Simulation summary

Crystal	Space group	Method	Debye temperature from elastic constants [K]
CdHg3Te4	P-43m	PET-MAD-S 1.6 (machine-learned potential)	115.2